First-principles data

formula; system; theory; remark; Ge 3d5/2 BE (vs. E_vac of the adsorbate-free surface, one-point calibration to experiment) [eV]; Ge 3d5/2 core-level shift with respect to the substrate line [eV]
OH- and H-passivated Ge(100)-2×1 (one of each per dimer, OH lining one side of the row and H the other); "surface Ge atom (bonded to H and 2 Ge, and to F of the adsorbate; 1.6 Å below the adsorbate-free surface's top heavy atom) beside reacted F2 (split into 2 × F (on Ge)), adsorbed at a surface density of 0.78 × 10¹⁴ per cm²"; HSE06 ΔSCF on r2SCAN+rVV10 geometries; "a 3p hole stands in for the 3d one; other products may be lower"; 34.94; 0.98